| crystal | space group | system | functional | remark | defect formation energy [eV] |
|---|---|---|---|---|---|
| Ta2NbCr5N4 | P4mm | neutral Cr vacancy (site 3 of 5), 48-atom cell, from the pure elements | PBEsol | doubtful | 3.19 |
| Si2CGe | Pmc21 | neutral Ge vacancy (site 2 of 2), 32-atom cell, from the pure elements | r²SCAN | - | 0.79 |
| RbIn4 | I4/mmm | neutral In vacancy (4-fold site), 25-atom cell, In-rich | r²SCAN | - | 1.02 |
| monoclinic K₂PbHfSe₄ | #10 | K_Pb[0] defect, 32-atom supercell, elemental reference states | r2SCAN+rVV10 | - | -0.36 |
| cubic V₆MoFe | #200 | Vac_Mo[0] defect, 32-atom supercell, elemental reference states | HSE06 | doubtful: it includes the strain energy of another functional's geometry | 2.37 |
| Ti3WAl2C2 | P3m1 | neutral W-on-Al antisite (next to 6 Al and 6 Ti), 32-atom cell, from the pure elements | r2SCAN+SOC | - | 2.17 |
| monoclinic La₄IrPdTe₂ | #10 | V_Te[0] defect (site 1 of 2), 32-atom supercell, elemental reference states | HSE06 | doubtful: it includes the strain energy of another functional's geometry | 3.58 |
| triclinic In₂Ga₄P₃As₃ | #1 | As_In[0] defect (next to 2 As and 2 P), 24-atom supercell, elemental reference states | PBEsol | - | 1.41 |
| tetragonal Hf₂NbTe₂ | #139 | V_Hf[0] defect, 25-atom supercell, elemental reference states | rev-vdW-DF2 | - | 2.95 |
| rhombohedral ZrNb₂N₃ | #155 | Cᵢ[0] defect, 48-atom supercell, elemental reference states | r2SCAN+SOC | doubtful: it includes the strain energy of another functional's geometry | 4.59 |
| tetragonal NbRuIr₂ | #123 | Nb_Ru[0] defect, 32-atom supercell, elemental reference states | r²SCAN | - | 0.16 |
| monoclinic PtNi₂Ag₃O₆ | #12 | V_O[0] defect (site 1 of 2), 36-atom supercell, elemental reference states | r2SCAN+rVV10 | doubtful: it includes the strain energy of another functional's geometry | 2.64 |
| monoclinic Sc₄GeAsTe₂ | #10 | V_Sc[0] defect (next to 2 As, 1 Ge and 3 Te), 32-atom supercell, elemental reference states | r²SCAN | - | 2.74 |
| triclinic Sr₂AlGeAs | #2 | V_Sr[0] defect (8-fold site), 30-atom supercell, elemental reference states | HSE06 | doubtful: it includes the strain energy of another functional's geometry | 3.52 |
| HfSn₄S₉Se | - | V_S[0] defect (site 9 of 9) in a sheet, 30-atom supercell, elemental reference states | PBEsol | - | 1.64 |
| tetragonal YSc₂AlC | #123 | Alᵢ[0] defect, 30-atom supercell, elemental reference states | r²SCAN | - | 1.31 |